Calculated properties

According to the study of adsorption in HSE06+D4 (starting from r2SCAN's structures), the (111̄) face of AgAuSe [C2/m] has an adsorption energy of O by HSE06+D4 of 2.68 eV.